{"formula": "lead titanium oxide (PbTiO3)", "sg": "R-3c", "xc": "DFT (r2SCAN)", "net magnetization [μB/atom]": 0.0}
{"formula": "ZnAl3As3Se", "sg": "Pmn2_1", "xc": "HSEsol", "net magnetization [μB/atom]": 0.0}